Y$_{6}$CrO$_{12}$ (No. 148) by DFT (r2SCAN) => K/G 2.45, v$_{l}$ 6.79 km/s, transverse sound velocity 3.49 km/s, average speed of sound 3.91 km/s, Debye temperature (Θ$_{D}$) 493 K, minimum lattice thermal conductivity κ$_{min}$ 1.4 W/(m K)
PrAuBi$_{2}$ (No. 129) by r²SCAN+rVV10 => bulk elastic modulus 69 GPa
Ba3MgSn2O9 (P-3m1), 119Sn Mössbauer spectrum by DFT (r2SCAN) => isomeric shift of Sn referred to CaSnO$_{3}$ or SnO$_{2}$ 0.07 mm/s, nuclear quadrupole splitting of Sn 0.02 mm/s, principal EFG component V$_{zz}$ at the Sn site -0.25 ×10²¹ V/m², η$_{Q}$(Sn) 0.00
HfNi$_{8}$ (No. 139) by DFT (r2SCAN) => shear modulus 91.7 GPa, Young's modulus 239 GPa, Poisson's ratio σ 0.31, theoretical density 10.4 g cm⁻³, modulus of hydrostatic compression 205 GPa, universal elastic anisotropy index 0.75
AlCl3 (C2/m) by r²SCAN+rVV10 => band-gap shift per unit pressure -126 meV/GPa, computed V(dE_g/dV) 2.50 eV, computed change in the smallest direct energy gap per unit volumetric strain 1.99 eV, modulus of hydrostatic compression 19.9 GPa
CH$_{6}$BeCl$_{3}$P (No. 7) by r²SCAN+rVV10 => E$_{form}$ -0.7 eV/atom
triple perovskite LiBa$_{3}$Os$_{2}$O$_{9}$ by DFT (r2SCAN) => hyperbolic spectral bandwidth Δ(ħω) 0.13 eV, average imaginary part of the interband relative permittivity (800–2500 nm) 2.3
ordered K$_{0.4}$Li$_{0.6}$F (No. 38) by DFT (r2SCAN) => m$_{e}$* 0.75 m0
Sr$_{2}$AgSn$_{5}$ (No. 107) by DFT (r2SCAN) => density of states at the Fermi energy 0.49 per eV per atom
Li$_{3}$AmS$_{3}$ (No. 148) by DFT (r2SCAN) => Am 6d projected DOS at the Fermi level (states/eV per Am atom) 0.032, Am 5f projected DOS at the Fermi level (states/eV per Am atom) 1.08, S 3p projected DOS at the Fermi level (states/eV per S atom) 0.11
RbScVCl$_{6}$ (No. 163) by r²SCAN+U+rVV10 => n(Rb 4p) per atom summed over filled states 6.0, Rb 4p-band center vs. VBM (occupied states) -10.52 eV, n(Sc 3d) per atom summed over filled states 1.5, n(V 3d) per atom summed over filled states 3.6, V 3d-band center vs. VBM (occupied states) -0.85 eV, n(Cl 3p) per atom summed over filled states 5.5
TiMnCu4Ga2 (P4/mmm) by DFT (r2SCAN) => logarithmic volume derivative of the magnetic moment 0.37, modulus of hydrostatic compression 138 GPa
LaPdAuAl$_{2}$ (No. 129) by DFT (r2SCAN) => density of states at the Fermi energy 0.55 per eV per atom
Ho$_{2}$Te$_{5}$O$_{13}$ (No. 2) by hybrid DFT (HSE06) (remark: 4f levels left out) => computed band gap 4.2 eV
TlCr$_{4}$VS$_{8}$ (No. 8) by DFT (r2SCAN) => elastic constant C$_{46}$ 9.8 GPa
Cs$_{2}$Cu$_{2}$TiSe$_{4}$ (No. 132) by r²SCAN+rVV10 => shear modulus 21.3 GPa, Young's modulus 53.0 GPa, Poisson's ratio σ 0.24, theoretical density 5.20 g cm⁻³, modulus of hydrostatic compression 34.4 GPa, universal elastic anisotropy index 0.18
Rh5Al6 (Immm) by DFT (r2SCAN) => distance between the nearest rhodium and aluminum atoms 2.54 Å
CaPb$_{2}$TeO$_{6}$ (No. 14) by DFT (r2SCAN) => E$_{form}$ -1.7 eV/atom
CaPd$_{4}$SnP$_{2}$ (No. 123) by hybrid DFT (HSE06) => computed fundamental gap including spin–orbit effects 0.00 eV
Sr3CuGe3 (C2/m) by DFT (r2SCAN) => principal EFG component V$_{zz}$ at the Cu site 7.65 ×10²¹ V/m², η$_{Q}$(Cu) 0.08, magnitude of C$_{Q}$(Cu) 40.7 MHz, frequency of the uppermost Cu NQR line 20.4 MHz
Nb4SnC2N (P-6m2) by DFT (r2SCAN) => principal EFG component V$_{zz}$ at the Sn site -27.1 ×10²¹ V/m², η$_{Q}$(Sn) 0.00, principal EFG component V$_{zz}$ at the C site 0.39 ×10²¹ V/m², η$_{Q}$(C) 0.00, principal EFG component V$_{zz}$ at the N site -0.50 ×10²¹ V/m², η$_{Q}$(N) 0.00
LaYAs (I4/mmm) by r²SCAN+rVV10 => principal EFG component V$_{zz}$ at the La site -25.1 ×10²¹ V/m², η$_{Q}$(La) 0.35, magnitude of C$_{Q}$(La) 125 MHz, frequency of the uppermost La NQR line 26.4 MHz, principal EFG component V$_{zz}$ at the Y site -4.46 ×10²¹ V/m², η$_{Q}$(Y) 0.00
Na$_{2}$NiPuO$_{6}$ (No. 14) by r²SCAN+U => computed band gap 0.4 eV
Nb$_{2}$Ge (No. 62) by DFT (r2SCAN) => density of states at the Fermi energy 0.37 per eV per atom